Q: What does r2SCAN+SOC give for As substituting for Te (site 1 of 2) in Pb5S2Te3 [C2/m] (1 in 9) (remark: doubtful: it includes the strain energy of another functional's geometry)?
A: The substitution energy is 1.28 eV.

Task: estimate the r2SCAN result for Na substituting for Ca in CaLa2Se4 [P2/m] (1 in 4).
Answer: substitution energy 3.02 eV